formula; space group; theory; result
trigonal Mg6Cd2Ti4O7 (magnesium cadmium titanium oxide); P-3m1; r2SCAN meta-GGA; volume 12 Å³/atom
trigonal Ta2CSeS; P3m1; r2SCAN+rVV10; "density 9.77 g/cm³; energy above competing phases -9 meV/atom; cohesive energy 7.05 eV/atom; states at Fermi level 0.02 per eV per atom"
triclinic AlRuSi14N32; P1; HSE06 hybrid DFT; calculated band gap 0.9 eV
orthorhombic Rb2LiAlAs2 (rubidium lithium aluminum arsenide); Ibam; HSE06+D3; energy of formation -0.8 eV/atom